Calculated properties

compound	space group	system	theory	calculated bandgap energy [eV]	measured
Ta4Nb7	No. 2	-	LDA (VWN)	0.0	-
Ta2VRu3	No. 194	-	MS-PBEl	0.0	-
Hf3Nb2Se9Te	P3m1	on the lattice of Hf3V2Se9Te	HSE06	0.0	-
ScCrO4	No. 141	spins ferromagnetic	PBEsol	0.0	-
Bi2SO6	No. 64	-	HSE06	2.3	-
bcc silver	-	at 10 GPa	rSCAN	0.0	Ag (Fm-3m) at ambient pressure: band gap 0 eV (a metal, no gap)
Li8SnPbO8	Amm2	on the lattice of Li8SnGeO8	DD-RSH-CAM	5.4	-
LuGaH4F2	No. 139	-	HSE06	3.3	-